First-principles data

Fe5Pt2Ni3 (P4/mmm) | r²SCAN | N(E) within ~0.2 eV of EF: 0.635 states/eV per atom | spin polarization P close to the Fermi level: -54.42 % | largest on-site spin moment: 3.076 Bohr magnetons
VMoC2 (R-3m) | PBEsol | N(E) within ~0.2 eV of EF: 0.545 states/eV per atom | average vF: 5.299 10⁵ m/s
AgIn2 (I4/mmm), external pressure of 2 GPa | r²SCAN | N(E) within ~0.2 eV of EF: 0.401 states/eV per atom | average vF: 12.06 10⁵ m/s
InBP2 (P-3m1), cell parameters taken from ScBP2 | r2SCAN+SOC | N(E) within ~0.2 eV of EF: 0.332 states/eV per atom